DFT results

Crystal & Space group & System & Functional & Remark & Result \\
\hline
rhombohedral strontium nickelate & R32, #155 & - & r²SCAN+U+rVV10 & - & net spin moment 0.00 μB per atom \\
MgBeS2 & P41212 & - & DFT (r2SCAN) & - & bulk modulus 68 GPa \\
tetragonal Cs$_{2}$PbSi & P$\bar{4}$2c, #112 & - & hybrid DFT (HSE06) & - & theoretical minimum vertical gap between the valence and conduction bands 1.30 eV; theoretical SOC-corrected band gap 1.14 eV; ρ$_{calc}$ 4.52 g cm⁻³ \\
orthorhombic NaTiOF$_{3}$ & Cmc2$_{1}$, #36 & - & r²SCANh & - & E$_{form}$ -3.43 eV per atom \\
NH4PbF3 & R3c & - & HSE06 with spin-orbit coupling & - & fraction of the CBM spin texture along a single axis (HSE06) 50 %; HSE06 spin splitting at the conduction band minimum 274 meV; E$_{g}$ (HSE06+SOC) 4.44 eV; single-axis spin fraction at the valence band edge in HSE06 50 %; HSE06 spin-splitting energy ΔE at the VBM 12 meV; coefficient of the k-linear term in the valence-band-edge spin splitting calculated with HSE06 0.24 eV Å \\
triclinic K$_{2}$Cu$_{3}$(SeO$_{3}$)$_{4}$ & P$\bar{1}$, #2 & - & r²SCAN+U & - & modulus of rigidity 11 GPa; Young's modulus of elasticity 29 GPa \\
trigonal Ca$_{4}$SnTe$_{5}$ & P$\bar{3}$m1, #164 & - & DFT (r2SCAN) & - & cell volume per atom 32.8 Å^3/atom \\
PbVO3 & P4mm & temperature: 300 & r²SCAN+U & without scattering by spins & phonon thermal conductivity κ$_{ph}$ in the direction where it is highest, from the Boltzmann equation with r2SCAN+U at 300 K 13.38 W/m·K; average lattice thermal conductivity of the isotopically pure crystal at 300 K (BTE, r2SCAN+U) 11.55 W/m·K; r2SCAN+U phonon thermal conductivity in the a direction at 300 K from Boltzmann transport theory 13.38 W/m·K; lattice thermal conductivity along the b axis at 300 K (BTE, r2SCAN+U) 13.38 W/m·K; lattice thermal conductivity along the c axis at 300 K (BTE, r2SCAN+U) 7.79 W/m·K \\
TbAu3In2 & P6_3/mmc & - & DFT (r2SCAN) & - & ρ$_{calc}$ 12.84 g cm⁻³; energy relative to competing phases 44 meV per atom; Fermi-level density of states 0.25 per eV per atom \\
Sc4HfTiN6 & C2 & - & r²SCAN, from the optical spectrum & - & ħω_p (Drude) 5.11 eV \\
orthorhombic TlAlSiO$_{4}$ & Pnma, #62 & - & a fit to the RPA's screening (on r²SCAN's bands) & - & range-separation parameter μ 1.29 Å⁻¹ \\
Na2LiMgB6C6 & R3 & - & DFT (r2SCAN) & - & E$_{form}$ -0.18 eV per atom \\
PdPt4S5 & P42/mmc & - & DFT (r2SCAN) & - & E$_{form}$ -0.53 eV per atom \\
Ga4Sb3As & I-42m & - & strained cells' stresses (r²SCAN+rVV10) & - & longitudinal modulus C$_{L}$ as entered in AMSET 110 GPa \\
trigonal Pb$_{4}$CuSe$_{4}$Br & P3m1, #156 & wavelength: 248 & HSE06 with independent particles & - & optical absorption coefficient at 248 nm (HSE06 bands) 127.93 per μm; ε$_{∞}$ (HSE06-IPA) 12.12 \\
gamma-bismuth triborate & - & - & Boltzmann equation in the hybrid HSE06 & - & relative coherence contribution to the lattice thermal conductivity at 300 K (BTE, HSE06) 14.18 %; mean frequency-normalised phonon linewidth at 300 K from HSE06 Boltzmann transport 1.49 %; HSE06 lattice thermal conductivity κ$_{lat}$ at 300 K, averaged over x, y and z 4 W/m·K \\